First-principles data

According to PBEsol (partly with r2SCAN force constants) + T-matrix and Boltzmann transport, the point defect P<sub>O</sub> in rhombohedral ZnInGaO<sub>4</sub> [R3m] (ordered crystal model, O site in a 3 Ga/1 Zn coordination shell, defect charge q = -1, N<sub>def</sub> = 1×10^20 cm^-3, phonon-electron scattering omitted) (remark: the same calculation in r2SCAN missed its lab check on dopants that give free carriers; the defect's scattering is probably a little low; the real, disordered material conducts heat much less well) has an average phonon-defect scattering rate at 0.5 THz due to force-constant changes only of 0.12 ns⁻¹, an average phonon-defect scattering rate at 1 THz due to force-constant changes only of 2.8 ns⁻¹, an average phonon-defect scattering rate at 1.5 THz due to force-constant changes only of 40 ns⁻¹, an average phonon-defect scattering rate at 2 THz due to force-constant changes only of 180 ns⁻¹, an average phonon-defect scattering rate at 3 THz due to force-constant changes only of 84 ns⁻¹ and an average phonon-defect scattering rate at 4 THz due to force-constant changes only of 92 ns⁻¹. According to r2SCAN + T-matrix and Boltzmann transport, the point defect Ta<sub>Ga</sub> in β-Ga<sub>2</sub>O<sub>3</sub> (octahedral Ga position, defect charge +2, N<sub>defect</sub> = 1 x 10^20 cm^-3, carrier scattering of phonons omitted) (remark: this method missed its lab check on dopants that give free carriers; the defect's scattering is probably a little low; the longest shear waves are probably too slow) has an average phonon-defect scattering rate at 1 THz due to force-constant changes only of 0.54 ns⁻¹. According to PBEsol (partly with r2SCAN force constants) + T-matrix and Boltzmann transport, the point defect B<sub>Mg</sub> in cubic MgO [Fm-3m] (charge state +1, off-center B, free-carrier scattering neglected, defect concentration 1×10²⁰ cm⁻³) (remark: the same calculation in r2SCAN missed its lab check on dopants that give free carriers; the defect's scattering is probably a little low) has an average phonon-defect scattering rate at 2 THz due to force-constant changes only of 1.1 ns⁻¹, an average phonon-defect scattering rate at 3 THz due to force-constant changes only of 5.2 ns⁻¹, an average phonon-defect scattering rate at 4 THz due to force-constant changes only of 17 ns⁻¹, an average phonon-defect scattering rate at 6 THz due to force-constant changes only of 190 ns⁻¹, an average phonon-defect scattering rate at 8 THz due to force-constant changes only of 150 ns⁻¹ and an average phonon-defect scattering rate at 12 THz due to force-constant changes only of 220 ns⁻¹. At the HSE06 (partly with r2SCAN force constants) + T-matrix and Boltzmann transport level, the point defect Mg<sub>Be</sub> in bromellite (BeO) (electrically neutral, 1x10^20 defects/cc) (remark: the same calculation in r2SCAN missed its lab check) shows an average phonon-defect scattering rate at 3 THz due to force-constant changes only of 0.63 ns⁻¹, an average phonon-defect scattering rate at 4 THz due to force-constant changes only of 2.4 ns⁻¹, an average phonon-defect scattering rate at 6 THz due to force-constant changes only of 22 ns⁻¹, an average phonon-defect scattering rate at 8 THz due to force-constant changes only of 120 ns⁻¹, an average phonon-defect scattering rate at 12 THz due to force-constant changes only of 67 ns⁻¹ and an average phonon-defect scattering rate at 16 THz due to force-constant changes only of 37 ns⁻¹. According to HSE06 (partly with r2SCAN force constants) + T-matrix and Boltzmann transport, the point defect Be<sub>C</sub> in cubic C [Fd-3m] (N<sub>defect</sub> = 1e20 cm^-3, charge state -2, free-carrier scattering omitted) (remark: the same calculation in r2SCAN missed its lab check on dopants that give free carriers; from a small supercell, whose images affect the defect strongly) has an average phonon-defect scattering rate at 4 THz due to force-constant changes only of 0.055 ns⁻¹, an average phonon-defect scattering rate at 6 THz due to force-constant changes only of 0.28 ns⁻¹, an average phonon-defect scattering rate at 8 THz due to force-constant changes only of 0.95 ns⁻¹, an average phonon-defect scattering rate at 12 THz due to force-constant changes only of 6.7 ns⁻¹, an average phonon-defect scattering rate at 16 THz due to force-constant changes only of 63 ns⁻¹ and an average phonon-defect scattering rate at 24 THz due to force-constant changes only of 75 ns⁻¹. At the HSE06 (partly with r2SCAN force constants) + T-matrix and Boltzmann transport level, the point defect As<sub>Ga</sub> in hexagonal GaN (N<sub>defect</sub> = 1e20 cm^-3, charge state +2, free-carrier scattering omitted) (remark: the same calculation in r2SCAN missed its lab check on dopants that give free carriers; the defect's scattering is probably a little low) shows an average phonon-defect scattering rate at 1 THz due to force-constant changes only of 0.0067 ns⁻¹, an average phonon-defect scattering rate at 1.5 THz due to force-constant changes only of 0.040 ns⁻¹, an average phonon-defect scattering rate at 2 THz due to force-constant changes only of 0.15 ns⁻¹, an average phonon-defect scattering rate at 3 THz due to force-constant changes only of 1.2 ns⁻¹, an average phonon-defect scattering rate at 4 THz due to force-constant changes only of 7.0 ns⁻¹ and an average phonon-defect scattering rate at 6 THz due to force-constant changes only of 39 ns⁻¹. At the HSE06 (partly with r2SCAN force constants) + T-matrix and Boltzmann transport level, N on O's site in rutile SnO2 [P42/mnm] (charge -1, no free-carrier scattering, 1e20 defects/cm³) (remark: the same calculation in r2SCAN missed its lab check on dopants that give free carriers; the defect's scattering is probably a little low) shows an average phonon-defect scattering rate at 1.5 THz due to force-constant changes only of 0.074 ns⁻¹, an average phonon-defect scattering rate at 2 THz due to force-constant changes only of 0.30 ns⁻¹, an average phonon-defect scattering rate at 3 THz due to force-constant changes only of 4.6 ns⁻¹, an average phonon-defect scattering rate at 4 THz due to force-constant changes only of 14 ns⁻¹, an average phonon-defect scattering rate at 6 THz due to force-constant changes only of 23 ns⁻¹ and an average phonon-defect scattering rate at 8 THz due to force-constant changes only of 34 ns⁻¹. According to HSE06 (partly with r2SCAN force constants) + T-matrix and Boltzmann transport, the point defect Ni<sub>Zn</sub> in zincite (ZnO) (defect charge +1, spin moment 3 μ<sub>B</sub>, concentration 1·10²⁰ cm⁻³, neglecting scattering by free electrons and holes) (remark: the same calculation in r2SCAN missed its lab check on dopants that give free carriers; the defect's scattering is probably a little low; leaves out scattering by the defect's spin or reorientation; the longest shear waves are probably too slow) has an average phonon-defect scattering rate at 0.5 THz due to force-constant changes only of 0.0043 ns⁻¹ and an average phonon-defect scattering rate at 1 THz due to force-constant changes only of 0.072 ns⁻¹. According to r2SCAN + T-matrix and Boltzmann transport, the point defect H<sub>P</sub> in zinc-blende GaP (neutral, off-site H, vacancy–interstitial-like, defect concentration 1×10²⁰ cm⁻³) (remark: this method missed its lab check) has an average phonon-defect scattering rate at 0.5 THz due to force-constant changes only of 0.038 ns⁻¹, an average phonon-defect scattering rate at 1 THz due to force-constant changes only of 0.77 ns⁻¹, an average phonon-defect scattering rate at 1.5 THz due to force-constant changes only of 6.9 ns⁻¹, an average phonon-defect scattering rate at 2 THz due to force-constant changes only of 79 ns⁻¹ and an average phonon-defect scattering rate at 3 THz due to force-constant changes only of 84 ns⁻¹. At the r2SCAN + T-matrix and Boltzmann transport level, the point defect F<sub>Sb</sub> in GaSb-I (neutral, off-site F, vacancy–interstitial-like, defect concentration 1×10²⁰ cm⁻³) (remark: this method missed its lab check) shows an average phonon-defect scattering rate at 0.5 THz due to force-constant changes only of 0.35 ns⁻¹, an average phonon-defect scattering rate at 1 THz due to force-constant changes only of 13 ns⁻¹, an average phonon-defect scattering rate at 1.5 THz due to force-constant changes only of 87 ns⁻¹, an average phonon-defect scattering rate at 2 THz due to force-constant changes only of 94 ns⁻¹ and an average phonon-defect scattering rate at 3 THz due to force-constant changes only of 150 ns⁻¹. According to PBEsol (partly with r2SCAN force constants) + T-matrix and Boltzmann transport, Sc on Si's site in 3C-SiC [F-43m] (charge -1, no free-carrier scattering, 1e20 defects/cm³) (remark: the same calculation in r2SCAN missed its lab check on dopants that give free carriers; the defect's scattering is probably a little low; from a small supercell, whose images affect the defect strongly) has an average phonon-defect scattering rate at 2 THz due to force-constant changes only of 0.23 ns⁻¹, an average phonon-defect scattering rate at 3 THz due to force-constant changes only of 1.3 ns⁻¹, an average phonon-defect scattering rate at 4 THz due to force-constant changes only of 5.5 ns⁻¹, an average phonon-defect scattering rate at 6 THz due to force-constant changes only of 98 ns⁻¹, an average phonon-defect scattering rate at 8 THz due to force-constant changes only of 120 ns⁻¹ and an average phonon-defect scattering rate at 12 THz due to force-constant changes only of 32 ns⁻¹. According to r2SCAN + T-matrix and Boltzmann transport, Pb on Al's site in α-Al2O3 [R-3c] (charge +1, no free-carrier scattering, 1e20 defects/cm³) (remark: this method missed its lab check on dopants that give free carriers; the defect's scattering is probably a little low) has an average phonon-defect scattering rate at 2 THz due to force-constant changes only of 0.30 ns⁻¹, an average phonon-defect scattering rate at 3 THz due to force-constant changes only of 1.6 ns⁻¹, an average phonon-defect scattering rate at 4 THz due to force-constant changes only of 6.0 ns⁻¹, an average phonon-defect scattering rate at 6 THz due to force-constant changes only of 57 ns⁻¹, an average phonon-defect scattering rate at 8 THz due to force-constant changes only of 110 ns⁻¹ and an average phonon-defect scattering rate at 12 THz due to force-constant changes only of 140 ns⁻¹. At the r2SCAN + T-matrix and Boltzmann transport level, the point defect Bi<sub>Ga</sub> in zinc-blende GaAs (electrically neutral, 1x10^20 defects/cc) (remark: this method missed its lab check) shows an average phonon-defect scattering rate at 0.5 THz due to force-constant changes only of 0.21 ns⁻¹, an average phonon-defect scattering rate at 1 THz due to force-constant changes only of 5.6 ns⁻¹, an average phonon-defect scattering rate at 1.5 THz due to force-constant changes only of 170 ns⁻¹, an average phonon-defect scattering rate at 2 THz due to force-constant changes only of 92 ns⁻¹, an average phonon-defect scattering rate at 3 THz due to force-constant changes only of 43 ns⁻¹ and an average phonon-defect scattering rate at 4 THz due to force-constant changes only of 4.6 ns⁻¹. According to PBEsol (partly with r2SCAN force constants) + T-matrix and Boltzmann transport, Na on In's site in bixbyite In2O3 [Ia-3] (C2-symmetric In site, neutral, 1e20 defects/cm³) (remark: the same calculation in r2SCAN missed its lab check) has an average phonon-defect scattering rate at 0.5 THz due to force-constant changes only of 0.12 ns⁻¹, an average phonon-defect scattering rate at 1 THz due to force-constant changes only of 2.2 ns⁻¹, an average phonon-defect scattering rate at 1.5 THz due to force-constant changes only of 15 ns⁻¹, an average phonon-defect scattering rate at 2 THz due to force-constant changes only of 57 ns⁻¹, an average phonon-defect scattering rate at 3 THz due to force-constant changes only of 110 ns⁻¹ and an average phonon-defect scattering rate at 4 THz due to force-constant changes only of 93 ns⁻¹. At the HSE06 (partly with r2SCAN force constants) + T-matrix and Boltzmann transport level, the point defect B<sub>Si</sub> in β-Si<sub>3</sub>N<sub>4</sub> [P6<sub>3</sub>/m] (N<sub>defect</sub> = 1e20 cm^-3, charge state -1, free-carrier scattering omitted) (remark: the same calculation in r2SCAN missed its lab check on dopants that give free carriers; the defect's scattering is probably a little low; this method makes the pure crystal's conductivity far too high) shows an average phonon-defect scattering rate at 2 THz due to force-constant changes only of 0.045 ns⁻¹, an average phonon-defect scattering rate at 3 THz due to force-constant changes only of 0.42 ns⁻¹, an average phonon-defect scattering rate at 4 THz due to force-constant changes only of 0.73 ns⁻¹, an average phonon-defect scattering rate at 6 THz due to force-constant changes only of 4.2 ns⁻¹, an average phonon-defect scattering rate at 8 THz due to force-constant changes only of 18 ns⁻¹ and an average phonon-defect scattering rate at 12 THz due to force-constant changes only of 40 ns⁻¹. At the r2SCAN + T-matrix and Boltzmann transport level, the point defect C<sub>i</sub> in wurtzite AlN (N<sub>defect</sub> = 1e20 cm^-3, charge state -2, free-carrier scattering omitted) (remark: this method missed its lab check on dopants that give free carriers; the defect's scattering is probably a little low) shows an average phonon-defect scattering rate at 2 THz due to force-constant changes only of 1.3 ns⁻¹, an average phonon-defect scattering rate at 3 THz due to force-constant changes only of 7.7 ns⁻¹, an average phonon-defect scattering rate at 4 THz due to force-constant changes only of 29 ns⁻¹, an average phonon-defect scattering rate at 6 THz due to force-constant changes only of 170 ns⁻¹, an average phonon-defect scattering rate at 8 THz due to force-constant changes only of 140 ns⁻¹ and an average phonon-defect scattering rate at 12 THz due to force-constant changes only of 130 ns⁻¹.